According to rev-vdW-DF2, the CHCCHO/Cu(111) adsorption system has a shortest bond from adsorbate C to surface Cu of 2.03 Å, a shortest bond from adsorbate O to surface Cu of 2.18 Å, a longest C-H bond length within the adsorbate of 1.11 Å, a longest C-C bond length within the adsorbate of 1.45 Å and a C-O bond length within the adsorbate of 1.25 Å.